According to DFT-PBEsol, the (100) surface of MgBiS2Br in C2/m (12.6 Å film) has an electron affinity χ of 3.98 eV.
At the DFT-PBEsol level, Hf$_{2}$Au$_{3}$Cu intermetallic in #99 shows a second-order elastic constant C$_{33}$ of 289.9 GPa, a second-order elastic constant C$_{44}$ of 63.51 GPa and a ν$_{H}$ of 0.392.